At the r²SCAN molecular dynamics level, a PKA on the Si sublattice of Si₂N₂O (disilicon dinitride oxide) (sinoite structure, axes c < b < a, bonded to 3 N and 1 O, 200-atom cell at 0 K, kicked along [-0.25 0.69 1], 46° from pointing at a bonded neighbour, on a line that passes 0.5 Å from the O atom 3.3 Å ahead) (remark: this method missed its lab check in oxides; from the kinematics of one head-on collision with a free atom) shows a minimum xenon ion kinetic energy to reach the recoil threshold for any stable defect of 77.2 eV and a threshold electron energy for any lasting knock-on damage of 409 keV.